First-principles data

bare (100)-oriented TiN relative to amorphous Si3N4 with surface group densities of 4.3 nm⁻² for NH2 and 4.3 nm⁻² for NH, initial uptake of (1-ethyl-1,4-cyclohexadiene)(ethylbenzene)ruthenium after the inhibitor pyridine (100 Pa; a layer with a one-molecule gap in each cell wherever it stays), partial pressure of the precursor: 10 Pa by transition-state theory on r²SCAN+rVV10 (no better than guessing on published processes) (remark: this method missed its lab check on sticking probabilities; first steps on ideal surfaces, not a film's selectivity; one patch of a glass that a learned potential made; the limits are for a further step that takes 1 s or no time; the slab has a lower form; this approach missed its lab check on selectivity; uptake on Si3N4 is rough; uptake on TiN(100) may be too low) -> lower bound of log10 of the TiN(100)-to-Si3N4 uptake-rate ratio at 150 °C -35.4, upper bound on log10(r_TiN(100)/r_Si3N4) at 150 °C -33.2